Within r2SCAN, YGaN2 in Fdd2 is found to have a mean atomic volume of 13 Å^3/atom.
The (301̄) face of Ga₃Al₂As₅ in C2 was studied in r2SCAN, where its surface energy equals 0.8 J/m².
CaSiN2 in I-42d (gap: G0W0) was studied in r²SCAN with the gap of G₀W₀@r²SCAN, with independent particles, where its maximum principal long-wavelength index of refraction equals 2.03 and its E_0 (Wemple-DiDomenico model) equals 10.3 eV.
Within r²SCAN+rVV10, Mg₃GaAlTe₄ in I4̄m2 is found to have a bulk modulus K of 41 GPa.
Experimentally, CoNi (fcc, Fm-3m) has a shear modulus of 69.6 GPa and a Young's modulus of 183.4 GPa (tensile test). Within r2SCAN, CoNi in Pmma is found to have a rigidity modulus of 95 GPa and a modulus of elasticity in tension of 250 GPa.
Within r2SCAN, ScRe₂B₄ in Immm is found to have a density of 11.09 g/cm³, a decomposition energy ΔE_d (compound minus competing phases) of 85 meV per atom, a cohesive energy E_c of 6.80 eV per atom and a density of states at the Fermi level of 0.40 per eV per atom.
Within r²SCAN+U, Cu₃HfO₄ in C2/m is found to have a frequency of the most intense IR-active mode of 350 cm⁻¹, an IR intensity of the strongest mode of 1839 km/mol per formula unit, a total integrated infrared absorption intensity per unit volume of 43.78 km/mol per Å³, a strongest IR peak intensity normalized to the sum of all IR intensities of 40 % and a frequency of the highest optical mode at q = 0 neglecting LO–TO splitting of 735 cm⁻¹.
Within r²SCAN+rVV10, Cd₄TeSe₃ in P4̄3m (temperature: 300) is found to have a c-axis phonon thermal conductivity κ_ph at T = 300 K (Boltzmann transport equation, r²SCAN meta-GGA) of 3.85 W m⁻¹ K⁻¹.
Experiment gives Rb2Si4O9 (amorphous) a density of 2.862 g/cm³. Rb₂Si₄O₉ in C2/m was studied in r2SCAN, where its density equals 2.89 g/cm³ and its cohesive energy E_c equals 5.89 eV per atom.
SrCaCoN₂ in C2/m was studied in HSE06, where its computed direct band gap equals 1.99 eV.
The (101) face of Nd₃Bi₂O₂ in I4/mmm was studied in r²SCAN+rVV10, where its surface energy equals 0.9 J/m².
Ca6La6ScGa6Al6Hf6SbO48 in P1 was studied in r2SCAN, where its computed direct band gap equals 3.25 eV.